* Ba₂MgIn₃ (space group Cm, monoclinic): r2SCAN meta-GGA elastic constant C46 5.5 GPa
* MnTiO₄ (space group P2/c, monoclinic): r2SCAN+U elastic constant C11 312 GPa, elastic constant C12 184 GPa, elastic constant C13 154 GPa, elastic constant C22 384 GPa, elastic constant C23 132 GPa, elastic constant C33 423 GPa
* Ta₃InC (space group Cmcm, orthorhombic): r2SCAN meta-GGA elastic constant C44 68.4 GPa, elastic constant C55 55.4 GPa, elastic constant C66 121 GPa
* Fe₅Pd₆Pt (space group Immm, orthorhombic): r2SCAN meta-GGA elastic constant C11 231 GPa, elastic constant C12 156 GPa, elastic constant C13 162 GPa, elastic constant C22 260 GPa, elastic constant C23 154 GPa, elastic constant C33 230 GPa
* CrFe₂CoP₂ (space group Pmc2₁, orthorhombic): r2SCAN meta-GGA elastic constant C44 108 GPa, elastic constant C55 107 GPa, elastic constant C66 87.4 GPa
* Na₄MgSi₂Se₆ (space group C2, monoclinic): r2SCAN meta-GGA elastic constant C11 67.4 GPa, elastic constant C12 16.0 GPa, elastic constant C13 17.6 GPa, elastic constant C22 66.2 GPa, elastic constant C23 14.6 GPa, elastic constant C33 54.5 GPa
* Mg₂Ni₉O₁₃ (space group C2/m, monoclinic): r2SCAN+U elastic constant C46 -4.6 GPa
* C₉H₁₀Br₂N₂O₃ (space group P1̄, triclinic): r2SCAN+rVV10 elastic constant C44 3.6 GPa, elastic constant C55 6.0 GPa, elastic constant C66 6.4 GPa, elastic constant C14 0.7 GPa, elastic constant C15 -2.4 GPa, elastic constant C16 1.1 GPa
* Cs₈Fe₂O₇ (space group P2₁/c, monoclinic): r2SCAN+U elastic constant C46 -1.2 GPa
* ThCu₄Al₈ (space group I4/mmm, tetragonal): r2SCAN meta-GGA elastic constant C11 209 GPa, elastic constant C12 69.4 GPa, elastic constant C13 71.4 GPa, elastic constant C33 192 GPa, elastic constant C44 60.7 GPa, elastic constant C66 55.4 GPa
* C4H20MnN4Te2 (space group C2/c): r2SCAN+rVV10 elastic constant C46 -2.8 GPa
* La5Pt2Si2 (space group Cmce): r2SCAN meta-GGA (remark: elastically unstable) elastic constant C44 11.6 GPa, elastic constant C55 11.1 GPa, elastic constant C66 -3.3 GPa
* Y₄Pd₃Ag (space group Pmm2, orthorhombic): r2SCAN meta-GGA elastic constant C11 100 GPa, elastic constant C12 67.9 GPa, elastic constant C13 61.0 GPa, elastic constant C22 116 GPa, elastic constant C23 77.9 GPa, elastic constant C33 126 GPa
* Na₂Zn₂O₃ (space group P2₁/c, monoclinic): r2SCAN meta-GGA elastic constant C46 6.0 GPa
* CuRhIrS4 (space group Imma): r2SCAN meta-GGA elastic constant C44 46.6 GPa, elastic constant C55 43.8 GPa, elastic constant C66 49.2 GPa
* BaMn₃(P₂O₇)₂ (space group P2₁/c, monoclinic): r2SCAN+U elastic constant C11 135 GPa, elastic constant C12 54.5 GPa, elastic constant C13 67.0 GPa, elastic constant C22 116 GPa, elastic constant C23 57.7 GPa, elastic constant C33 171 GPa
* YPS₄ (space group P2₁/c, monoclinic): r2SCAN+rVV10 elastic constant C44 15.3 GPa, elastic constant C55 18.6 GPa, elastic constant C66 8.9 GPa, elastic constant C15 -7.2 GPa, elastic constant C25 -5.3 GPa, elastic constant C35 -14.8 GPa
* C12H16Cl4N2Pd (space group C2/m): r2SCAN+rVV10 elastic constant C44 2.1 GPa, elastic constant C55 2.4 GPa, elastic constant C66 1.4 GPa, elastic constant C15 -0.6 GPa, elastic constant C25 0.5 GPa, elastic constant C35 7.1 GPa
* C₆H₃O₃NI₂ (space group P1̄, triclinic): r2SCAN+rVV10 elastic constant C11 19.7 GPa, elastic constant C12 17.0 GPa, elastic constant C13 6.5 GPa, elastic constant C22 37.9 GPa, elastic constant C23 5.2 GPa, elastic constant C33 35.0 GPa
* Ag₂BiZnF₈ (space group P2/m, monoclinic): r2SCAN meta-GGA elastic constant C11 24.2 GPa, elastic constant C12 41.4 GPa, elastic constant C13 23.4 GPa, elastic constant C22 136 GPa, elastic constant C23 47.8 GPa, elastic constant C33 91.6 GPa
* LaAu₅S₄ (space group P1̄, triclinic): r2SCAN meta-GGA elastic constant C11 46.0 GPa, elastic constant C12 25.7 GPa, elastic constant C13 26.9 GPa, elastic constant C22 46.1 GPa, elastic constant C23 37.7 GPa, elastic constant C33 82.3 GPa
* MnFeNb4O12 (space group P21): r2SCAN+U elastic constant C11 254 GPa, elastic constant C12 128 GPa, elastic constant C13 98.4 GPa, elastic constant C22 224 GPa, elastic constant C23 115 GPa, elastic constant C33 211 GPa
* AgMnInTe₃ (space group Cm, monoclinic): r2SCAN+rVV10 elastic constant C44 15.6 GPa, elastic constant C55 13.3 GPa, elastic constant C66 9.2 GPa, elastic constant C15 -0.9 GPa, elastic constant C25 -4.0 GPa, elastic constant C35 6.1 GPa
* Y₃Ni₂Ge₄ (space group C2/m, monoclinic): r2SCAN meta-GGA elastic constant C11 148 GPa, elastic constant C12 92.3 GPa, elastic constant C13 50.2 GPa, elastic constant C22 193 GPa, elastic constant C23 44.0 GPa, elastic constant C33 217 GPa